r2SCAN+U+rVV10 predicts that W3O8 (Cmmm) has a volumetric mass density of 7.63 g/cm^3 and a total density of states (TDOS) at EF of 0.079 per eV per atom.